DFT results

TiHfGe₂O₈ (No. 82) / HSE12s / calculated band gap: 4.7 eV
Zn₂Pb₂BeTe₅ (No. 160) / HSE06 / calculated band gap: 0.6 eV
W₅Ta₃ (No. 65) / HSE06 / calculated band gap: 0.0 eV
Cs3SeO4H (P-43m) / r²SCAN / calculated band gap: 2.3 eV